Calculated properties

When Os2P2NI (space group Pc, no. 7) is calculated with LDA, the mean I-site bond distance (CN = 4) is 2.569 Å.